First-principles data

1. Bi4Cu3La3 [I-43d], temperature: 300, bands: hse06, carriers: holes, doping: 19: AMSET without the carriers' screening of phonons (r2SCAN's bands fitted to HSE06's, with spin-orbit coupling) hole mobility at 300 K (AMSET) 294 cm²/Vs, hole mobility μ_h at 300 K along the second-highest-mobility axis (AMSET) 294 cm²/Vs, fraction of hole scattering due to polar phonons in the pure crystal at 300 K 96 %, intrinsic hole–polar-phonon scattering rate at 300 K 11.5 per ps, hole mobility at p = 10¹⁹ cm⁻³ and 300 K (AMSET) 204 cm²/Vs, AMSET electrical conductivity at 300 K for a hole concentration of 10¹⁹ cm⁻³ 327 S/cm